Within r²SCAN+U and HSE06, Bi2NiGaO6 (R3) is found to have a frequency of the strongest IR mode of 297 cm-1, an integrated intensity of the strongest infrared absorption band of 2744 km/mol, a total infrared absorption intensity of 8852 km/mol and a highest polar longitudinal optical phonon frequency of 623 cm-1.
Within r²SCAN+rVV10 and r²SCAN, As2CaSr (P-62m, #189) is found to have a frequency of the strongest IR mode of 200 cm-1, an integrated intensity of the strongest infrared absorption band of 259 km/mol, a total infrared absorption intensity of 773 km/mol and a highest polar longitudinal optical phonon frequency of 237 cm-1.
OSeSrZn (Cmc2_1, #36) was studied in DFT-r2SCAN, where its frequency of the strongest IR mode equals 334 cm-1, its integrated intensity of the strongest infrared absorption band equals 360 km/mol, its total infrared absorption intensity equals 1680 km/mol and its highest polar longitudinal optical phonon frequency equals 579 cm-1.
K2Pd(CN)4 (P21/c) was studied in DFT-r2SCAN, where its frequency of the strongest IR mode equals 2171 cm-1, its integrated intensity of the strongest infrared absorption band equals 235 km/mol, its total infrared absorption intensity equals 1188 km/mol and its highest polar longitudinal optical phonon frequency equals 2187 cm-1.
Within DFT-r2SCAN, Na2O8PdSe2 (P-1, #2) is found to have a frequency of the strongest IR mode of 738 cm-1, an integrated intensity of the strongest infrared absorption band of 1089 km/mol, a total infrared absorption intensity of 4470 km/mol and a highest polar longitudinal optical phonon frequency of 969 cm-1.
Cr2Ge4MgO12 (C2, #5) was studied in r²SCAN+U and HSE06, where its frequency of the strongest IR mode equals 699 cm-1, its integrated intensity of the strongest infrared absorption band equals 1759 km/mol, its total infrared absorption intensity equals 13408 km/mol and its highest polar longitudinal optical phonon frequency equals 957 cm-1.
Within DFT-r2SCAN, KPb (I41/acd) is found to have a frequency of the strongest IR mode of 72 cm-1, an integrated intensity of the strongest infrared absorption band of 51.5 km/mol, a total infrared absorption intensity of 146 km/mol and a highest polar longitudinal optical phonon frequency of 116 cm-1.
Within r²SCAN and HSE06, Ba2CuLa4O10Pt (Cmmm, #65) is found to have a frequency of the strongest IR mode of 569 cm-1, an integrated intensity of the strongest infrared absorption band of 1796 km/mol, a total infrared absorption intensity of 14856 km/mol and a highest polar longitudinal optical phonon frequency of 683 cm-1.
Within DFT-r2SCAN, ErPS (Pnma) is found to have a frequency of the strongest IR mode of 238 cm-1, an integrated intensity of the strongest infrared absorption band of 282 km/mol, a total infrared absorption intensity of 965 km/mol and a highest polar longitudinal optical phonon frequency of 396 cm-1.
LBO (B3LiO5) (Pna2_1, #33) was studied in DFT-r2SCAN, where its frequency of the strongest IR mode equals 1253 cm-1, its integrated intensity of the strongest infrared absorption band equals 947 km/mol, its total infrared absorption intensity equals 7659 km/mol and its highest polar longitudinal optical phonon frequency equals 1568 cm-1.
As2Fe2K2O9 (Pnma, #62) was studied in r²SCAN+U and HSE06, where its frequency of the strongest IR mode equals 722 cm-1, its integrated intensity of the strongest infrared absorption band equals 1576 km/mol, its total infrared absorption intensity equals 9751 km/mol and its highest polar longitudinal optical phonon frequency equals 947 cm-1.
Within DFT-r2SCAN, AgB3BaS6 (Cc, #9) is found to have a frequency of the strongest IR mode of 873 cm-1, an integrated intensity of the strongest infrared absorption band of 1117 km/mol, a total infrared absorption intensity of 4634 km/mol and a highest polar longitudinal optical phonon frequency of 952 cm-1.
Ca2WN3 (P-1) was studied in DFT-r2SCAN, where its frequency of the strongest IR mode equals 802 cm-1, its integrated intensity of the strongest infrared absorption band equals 1777 km/mol, its total infrared absorption intensity equals 4908 km/mol and its highest polar longitudinal optical phonon frequency equals 945 cm-1.
Within DFT-r2SCAN, MgGa2O4 (P4122) is found to have a frequency of the strongest IR mode of 442 cm-1, an integrated intensity of the strongest infrared absorption band of 802 km/mol, a total infrared absorption intensity of 4496 km/mol and a highest polar longitudinal optical phonon frequency of 748 cm-1.
Within DFT-r2SCAN, Au5O2Rb7 (Immm, #71) is found to have a frequency of the strongest IR mode of 524 cm-1, an integrated intensity of the strongest infrared absorption band of 1065 km/mol, a total infrared absorption intensity of 2141 km/mol and a highest polar longitudinal optical phonon frequency of 553 cm-1.
BaCu2GeSe4 (P3121) was studied in r²SCAN+rVV10 and r²SCAN, where its frequency of the strongest IR mode equals 262 cm-1, its integrated intensity of the strongest infrared absorption band equals 117 km/mol, its total infrared absorption intensity equals 1007 km/mol and its highest polar longitudinal optical phonon frequency equals 283 cm-1.
Within DFT-r2SCAN, pseudowollastonite-type BaGeO3 (C2/c, #15) is found to have a frequency of the strongest IR mode of 794 cm-1, an integrated intensity of the strongest infrared absorption band of 612 km/mol, a total infrared absorption intensity of 2607 km/mol and a highest polar longitudinal optical phonon frequency of 869 cm-1.
Within r²SCAN and HSE06, Na5O6Pu (C2/m, #12) is found to have a frequency of the strongest IR mode of 510 cm-1, an integrated intensity of the strongest infrared absorption band of 1123 km/mol, a total infrared absorption intensity of 4840 km/mol and a highest polar longitudinal optical phonon frequency of 676 cm-1.
F6FeIn (R-3, #148) was studied in r²SCAN+U and HSE06, where its frequency of the strongest IR mode equals 508 cm-1, its integrated intensity of the strongest infrared absorption band equals 1041 km/mol, its total infrared absorption intensity equals 2601 km/mol and its highest polar longitudinal optical phonon frequency equals 638 cm-1.
Within DFT-r2SCAN, K3NbO8 (I-42m, #121) is found to have a frequency of the strongest IR mode of 534 cm-1, an integrated intensity of the strongest infrared absorption band of 850 km/mol, a total infrared absorption intensity of 2724 km/mol and a highest polar longitudinal optical phonon frequency of 896 cm-1.
FeMn3O16P4 (Pm, #6) was studied in r²SCAN+U and HSE06, where its frequency of the strongest IR mode equals 1020 cm-1, its integrated intensity of the strongest infrared absorption band equals 2952 km/mol, its total infrared absorption intensity equals 24239 km/mol and its highest polar longitudinal optical phonon frequency equals 1221 cm-1.
Ga3PSe3 (Pmn2_1, #31) was studied in DFT-r2SCAN, where its frequency of the strongest IR mode equals 279 cm-1, its integrated intensity of the strongest infrared absorption band equals 267 km/mol, its total infrared absorption intensity equals 1637 km/mol and its highest polar longitudinal optical phonon frequency equals 390 cm-1.
CaO5Ti2 (Cmcm, #63) was studied in DFT-r2SCAN, where its frequency of the strongest IR mode equals 409 cm-1, its integrated intensity of the strongest infrared absorption band equals 1959 km/mol, its total infrared absorption intensity equals 7363 km/mol and its highest polar longitudinal optical phonon frequency equals 1046 cm-1.
Li6O7Si2 (P-42_1m, #113) was studied in DFT-r2SCAN, where its frequency of the strongest IR mode equals 330 cm-1, its integrated intensity of the strongest infrared absorption band equals 1077 km/mol, its total infrared absorption intensity equals 8390 km/mol and its highest polar longitudinal optical phonon frequency equals 1073 cm-1.